crystal; symmetry; case; theory; remark; formation energy [eV/atom]
NbWCr2N2; P4/nmm; P4/nmm ordered phase, 0% dissimilar pairs; PET-OMat-S (machine-learned potential); -; -0.43
MgTlGe; P63mc; -; PBEsol; -; 0.11
InGaPI; P4mm; -; MACE-MPA-0 (machine-learned potential); doubtful: it includes the strain energy of another functional's geometry; 0.00
YAuO3; R32; -; PBE; doubtful: it includes the strain energy of another functional's geometry; -1.50